DFT results

With TPSS, we obtain for Sr₃BeN₂O (P4/mmm, no. 123) a hole effective mass mh* harmonically averaged over directions of 0.703 m₀.
With PBEsol, we obtain for RbTaOIBr₃ (P1, no. 1) a hole effective mass mh* harmonically averaged over directions of 1.075 m₀.
With LDA, we obtain for C₃BrN (P2₁/m, no. 11) (remark: doubtful: it relaxed to a cell whose proportions differ from the given one's by over 8%) a hole effective mass mh* harmonically averaged over directions of 1.143 m₀.
Calculations on Pt₂Br₅ClI₂ (Cm, no. 8) with rVV10 (remark: doubtful) yield a hole effective mass mh* harmonically averaged over directions of 0.935 m₀.
With r2SCAN, we obtain for La₃ScSe₄O₄ (C2, no. 5) (remark: doubtful) a hole effective mass mh* harmonically averaged over directions of 0.455 m₀.
Calculations on Au₃TaSSe₃ (R3m, no. 160) with r2SCAN+D3(BJ)-ATM yield a hole effective mass mh* harmonically averaged over directions of 0.446 m₀.
Calculations on Rb₂CuBr₃Cl (Amm2, no. 38) with HSE06 (remark: not the ground state; doubtful) yield a hole effective mass mh* harmonically averaged over directions of 1.634 m₀.
Calculations on Cs2SrCaBr6 (Fm-3m) with r2SCAN+rVV10 (remark: doubtful) yield a hole effective mass mh* harmonically averaged over directions of 1.469 m₀.
With r2SCAN, we obtain for InGeS (R-3m) a hole effective mass mh* harmonically averaged over directions of 0.188 m₀.
Calculations on Rb2NaIrCl6 (Fm-3m) with mBJ yield a hole effective mass mh* harmonically averaged over directions of 3.295 m₀.
With r2SCAN+D3(BJ), we obtain for Bi₃Sb₃WO₁₂ (R3, no. 146) a hole effective mass mh* harmonically averaged over directions of 1.192 m₀, a highest phonon frequency at q = 0 for the cell used in the calculation of 847.8 cm-1 and a mixing energy relative to Bi₆WO₁₂ and Sb₆WO₁₂ in the R-3 structure of 8.356 meV/atom.
With PBEsol, we obtain for Rb3Li2I5 (Immm) a hole effective mass mh* harmonically averaged over directions of 0.823 m₀, a G_VRH of 7.43 GPa, a VRH Young's modulus of 19.03 GPa, a polycrystalline Poisson's ratio ν (Hill average) of 0.280 and a longitudinal acoustic velocity (polycrystalline average) of 2.443 km s⁻¹.